Calculated properties

We ran MACE-MPA-0 (machine-learned potential) on cubic zirconium diselenide (space group Fm$\bar{3}$m) (remark: doubtful: it includes the strain energy of another functional's geometry) and found that its formation energy is -1.04 eV per atom.
We ran MACE-MPA-0 (machine-learned potential) on tetragonal MoMnN (space group I$\bar{4}$m2) and found that its formation energy is -0.28 eV per atom.
We ran MACE-MPA-0 (machine-learned potential) on monoclinic ordered Ta$_{1.5}$Nb$_{0.5}$O$_{5}$ (space group Pm) (remark: doubtful) and found that its formation energy is -2.96 eV per atom.
We ran rev-vdW-DF2 on Hf3Si3N8 (space group R3) (remark: doubtful: it includes the strain energy of another functional's geometry) and found that its formation energy is -1.38 eV per atom.
When tetragonal lithium peroxide (space group P4$_{2}$/mmc) is calculated with DFT-LDA, the formation energy is -1.41 eV per atom. In experiments on Li2O2 (P63/mmc), the formation enthalpy is -151.7 kcal/mol (298 K).
We ran rev-vdW-DF2 on trigonal WZrS$_{2}$Se$_{2}$ (space group P3m1) and found that its formation energy is -0.93 eV per atom.
We ran SevenNet-l3i5 (machine-learned potential) on tetragonal AgAuMn$_{2}$As$_{2}$ (space group P$\bar{4}$m2) and found that its formation energy is 0.06 eV per atom.
We ran MACE-MPA-0 (machine-learned potential) on monoclinic CoPdSi$_{2}$ (space group P2$_{1}$) and found that its formation energy is -0.45 eV per atom.
When RbBiF4 (space group R-3m) is calculated with r2SCAN meta-GGA, the formation energy is -2.76 eV per atom.
We ran RPBE on Y2HfSiO7 (space group Cm) and found that its formation energy is -3.26 eV per atom.
When monoclinic Pb$_{3}$P$_{2}$O$_{8}$ (space group C2) is calculated with r2SCAN meta-GGA (remark: doubtful: it includes the strain energy of another functional's geometry), the formation energy is -2.11 eV per atom. As measured, Pb3P2O8 (C2/c) has a formation enthalpy of -620.3 kcal/mol (single crystal, 298 K).
We ran WC on Li2TaNbO6 (space group C2) (remark: doubtful: it includes the strain energy of another functional's geometry) and found that its formation energy is -2.64 eV per atom.
When tetragonal Ni$_{2}$TlS$_{2}$ (space group I4/mmm) is calculated with rev-vdW-DF2, the formation energy is -0.42 eV per atom.
We ran revPBE on AgCu2Al3 (space group P4/mmm) (remark: doubtful: it includes the strain energy of another functional's geometry) and found that its formation energy is -0.08 eV per atom.
We ran r2SCAN meta-GGA on tetragonal ordered Sr$_{0.5}$Ca$_{0.5}$SnO$_{3}$ (space group I$\bar{4}$2m) and found that its formation energy is -2.45 eV per atom.
When tetragonal RbLaSn$_{2}$O$_{6}$ (space group P4/mmm) is calculated with DFT (PBEsol), the formation energy is -2.16 eV per atom.